DFT results

Calculations on the Zn6InGa8(0001) surface [R-3, #148] (9.4 Å slab) with HSE06 yield a density of states N(E) averaged over approximately EF ± 0.2 eV of 0.334 states/eV per atom.